Calculated properties

GGA-PBEsol run on Pt₇Ni₄ (P1̄, No. 2) (remark: doubtful: the average over energy may be far from the value at the Fermi level itself, and can even change the other way) finished: near-Fermi-level density of states (DOS, window half-width ≈ 0.4 eV) = 1.488 states/eV per atom
r²SCAN run on AuAgPd₂In (R3m, No. 160), on the lattice of AuAgCu2In finished: near-Fermi-level density of states (DOS, window half-width ≈ 0.2 eV) = 0.346 states/eV per atom
GGA-PBEsol run on Mg₃Al₂P₄ (C2/c, No. 15), at 3 GPa finished: mean atomic volume = 18.7 Å^3/atom
B3LYP run on GdOCl (P4/nmm), +3% uniaxial strain along [001] finished: highest spin magnetic moment among all atomic sites = 6.841 μ_B